DFT results

1. SiH2Cl2 adsorbed on Si-terminated Mo3Si(110) precovered with 17.0 O per nm², 1.35 nm² cell: rev-vdW-DF2 (remark: the surface itself rearranges; the layer rearranges into a lower form than its reference; it may split as it lands; the search may have missed a lower arrangement of the layer; may include a further rebuilding of the surface) largest Cl-Si bond length inside the adsorbate 2.11 Å, silicon–hydrogen bond length in the adsorbate 1.48 Å
2. hydroxylated hexagonal La2O3(0001), with 10.0 OH per nm², reaction OH* + H2O2 → OOH* + H2O (surface group's replacement), 1.20 nm² cell: r2SCAN+rVV10 (remark: not checked against measurements) adsorption energy before reaction (negative if bound) -1.31 eV, E(separated products, best site found) − E(separated reactants) -0.59 eV
3. amorphous In-Zn oxide (In:Zn = 1:5), In atom (neighbours O at 2.03, 2.05, 2.05 and 2.10 Å; nearest metal Zn at 2.95 Å), defect-free, quenched sample 6: r2SCAN ΔSCF (remark: not checked against measurements; a learned potential made the glass) In 3d core-level binding energy shift relative to the In average in the defect-free film 0.36 eV
4. antiparallel ZnBr<sub>2</sub>/PtSe<sub>2</sub> heterobilayer (CdI<sub>2</sub>-type ZnBr<sub>2</sub> on top) in AbC AcB stacking, stacking notation starts at the bottom, capitals mark anions, common in-plane lattice imposed on the layers: rev-vdW-DF2 (remark: not checked against measurements) energy of the valence band top measured from the vacuum level above -5.657 eV, CBM energy referenced to the top-surface vacuum level -4.314 eV
5. free-standing Hf<sub>0.5</sub>Zr<sub>0.5</sub>O<sub>2</sub> slab (parent phase: monoclinic P21/c, orientation: (110), cation layers: 8), Hf/Zr in alternate layers, double-sided adsorption, 1 HF per side, cell area 38 Å²: r2SCAN+rVV10 (remark: not checked against measurements; sensitive to the arrangement of H) ECoN in cation layer 7 (numbered from the side with the higher vacuum level) 6.8, ECoN in cation layer 8 (numbered from the side with the higher vacuum level) 5.8
6. individual Zr adatom at the Ir(111) B-step with triangular microfacets: transition-state theory on r2SCAN+rVV10 (remark: this method missed its lab check on barriers; the program warned about an electronic state) k<sub>hop</sub>,down per path (T = 25 °C) 0.032 s⁻¹, k<sub>hop</sub>,down per path (T = 100 °C) 19 s⁻¹, k<sub>hop</sub>,down per path (T = 250 °C) 29000 s⁻¹, k<sub>hop</sub>,down per path (T = 400 °C) 1.7e+06 s⁻¹
7. an O vacancy near the interface of Al2O3 on As-terminated GaAs(001), 5.9 Å into the amorphous Al2O3 from interface 1, the upper As-terminated (001) face of GaAs against Al2O3, at a site bonded to 3 Al: HSE06 (remark: one site in one model) total spin magnetization in charge state 0 0.00 μB, closest Al–Al distance across the vacancy at charge 0 2.77 Å
8. bare Ta(110), ordered monolayer of the carboxylic acid C12H24O2 (R-COOH → RCOO* + ½ H2, R = undecyl): rev-vdW-DF2 (remark: not checked against measurements; a small difference, which magnifies errors; at one density or more, a carboxylate has bent over, and binds through its carbon too) incremental reaction energy per added molecule (3.72 → 4.35 nm⁻², negative if exothermic) -3.0 eV, incremental reaction energy per added molecule (4.35 → 5.21 nm⁻², negative if exothermic) -3.2 eV
9. NH2NH adsorbed on Rh(111) precovered with 2.5 Me-amd per nm², 1.57 nm² cell, Me-amd: N,N'-dimethylacetamidinate: RPBE//rev-vdW-DF2 (remark: the same calculation in rev-vdW-DF2 missed its lab check on clean surfaces) E<sub>form</sub> using NH<sub>3</sub> gas and H<sub>2</sub> gas as references 2.12 eV
10. antipolar orthorhombic (Pbca) ZrO2 with N on 3.12% of the anion sites and F on 3.12% of the anion sites, Zr<sub>32</sub>O<sub>60</sub>N<sub>2</sub>F<sub>2</sub> supercell, cell shape and volume relaxed to zero stress: r2SCAN+rVV10 effective coordination number of zirconium 6.8, average first-shell bond length of Zr 2.152 Å, effective coordination number of oxygen 3.4, average first-shell bond length of O 2.149 Å, effective coordination number of nitrogen 4.0, average first-shell bond length of N 2.109 Å
11. I-modified Cu(111) (6.1 I nm⁻² added to the bare surface), recoil ejection of I from the surface, PKA: outermost I with 3 I–Cu bonds to the surface, direction: outward normal, cell: 0.66 nm², temperature: 0 K: r2SCAN mean iodine-copper bond length to the surface before the kick 2.66 Å, Bader charge on the kicked I atom before the kick -0.28 e, pre-recoil average Bader net charge of the copper atoms bonded to it 0.08 e
12. nitrogen on the oxygen site near the interface of a-Al<sub>2</sub>O<sub>3</sub> on a-InGaZnO<sub>4</sub>, 6.6 Å into the a-InGaZnO<sub>4</sub> from interface 2: r2SCAN (remark: one site in one model; a metastable level in HSE06; the glass itself may hold the carrier; includes a wider rearrangement of the stack; its depth differs with its charge; the same calculation in HSE06 missed its lab check) ε(+1/0) − E<sub>VBM</sub>, a-InGaZnO<sub>4</sub> 0.74 eV